Calculated properties

Within HSE06, U3RhCs2O12 (space group R-3m) is found to have a maximum absolute site-projected moment within Rh spheres of 0.57 Bohr magnetons.